compound  space group  system  method  result
alpha-quartz SiO2  P3221  Cu on Si's site, charge -2, spin 1/2, about C2 symmetry, nucleus: O with 2 Si at 1.59 to 1.64 Å, 4.37 Å from the atom with the most spin, mean of 2 alike  HSE06  isotropic ¹⁷O hyperfine coupling a -2.31 MHz; axial ¹⁷O hyperfine coupling b (A∥ = a + 2b) -0.33 MHz; quadrupole coupling eQVzz/h of ¹⁷O -5.31 MHz; field-gradient asymmetry η 0.26; net spin on the atom (in its Voronoi cell) 0.002 electrons; net p spin on the atom (in its PAW sphere) 0.001 electrons
monoclinic HfO<sub>2</sub>  No. 14  N-N pair (N<sub>O</sub>–N<sub>O</sub>), charge +3, spin 1/2, on the O site with 3 Hf at a mean 2.08 Å and the O site with 3 Hf at a mean 2.08 Å, about C1 symmetry, nucleus: O with 4 Hf at 2.11 to 2.29 Å, 2.81 Å from the atom with the most spin  DD-PBE0 on HSE06 geometries  isotropic ¹⁷O hyperfine coupling a -3.32 MHz; axial ¹⁷O hyperfine coupling b (A∥ = a + 2b) -2.49 MHz; quadrupole coupling eQVzz/h of ¹⁷O 0.95 MHz; net spin on the atom (in its Voronoi cell) 0.017 electrons